DFT results

Calculations on In2MnSnTe4 (indium manganese tin telluride) (I-42m) (+0.8% isotropic strain within the (001) plane) with DFT (PBE) yield a net moment of 0.00 μB/atom.
With DFT (PBEsol), we obtain for L11 NiCu (R-3m) (+2% biaxial strain in the (0001) plane, other dimensions held) a theoretical band gap of 0.00 eV.
With MACE-MPA-0 (machine-learned potential), we obtain for Al2InN3 (Cmc21) (+3% biaxial strain in the (001) plane) a volume of 12.6 Å³/atom.
Calculations on Ge2PbSi (P3m1) (+2% isotropic strain within the (0001) plane) with DFT (PBE) yield a density of states within about 0.2 eV of the Fermi level of 0.170 states/eV per atom.
With DFT (PBEsol), we obtain for La2NiAlO6 (lanthanum nickel aluminum oxide) (P4/mmm) an energy of formation of -2.82 eV/atom.
With WC, we obtain for ordered Sc0.5In0.5N (P4/mmm) a bulk modulus of 189 GPa.
With DFT (PBEsol), we obtain for Cs2Ni3P2I2 (Fmm2) (+1% biaxial strain in the (100) plane) a volume of 28.8 Å³/atom.
Calculations on TaW2ReS8 (tantalum tungsten rhenium sulfide) (Pmm2) with PBE+D3(BJ) yield an energy of formation of -0.88 eV/atom.
Calculations on In6AlP7 (indium aluminum phosphide) (I-4m2) (+3% isotropic strain within the (001) plane) with MACE-MPA-0 (machine-learned potential) yield a volume of 26.3 Å³/atom.
Calculations on InGaAlP3 (indium gallium aluminum phosphide) (P3m1) with GW (G0W0@PBEsol) yield a theoretical band gap of 1.66 eV.
With r2SCAN meta-GGA, we obtain for quartz (O2Si) (P3_221) (+3% strain applied along the [1-100] axis) a theoretical band gap of 6.50 eV. When unstrained O2Si (quartz, P3121) is measured, the band gap is 9.0 eV (approximate).
With DFT-LDA, we obtain for cubic NbO3Sr (at the lattice parameters of BaNbO3) a density of states within about 0.2 eV of the Fermi level of 0.256 states/eV per atom.